Computed values

Within r2SCAN+rVV10, F-43m BAs(110) on P21/m ZrSe3(001) is found to have an interface separation energy of 0.27 J m-2, a d_min (film–substrate) of 3.48 Å and a dipole potential step across the interface of -0.05 eV.

Sn(100) on SrO-ended SrTiO3(001) (cubic perovskite structure) was studied in r2SCAN+rVV10 (remark: this method failed a lab check: a work of adhesion's change between two substrates), where its work of interfacial separation per unit area equals 0.60 J m-2, its work of adhesion (limited to the metal's work of cohesion) equals 0.60 J m-2 and its Young's contact angle equals 89 degrees.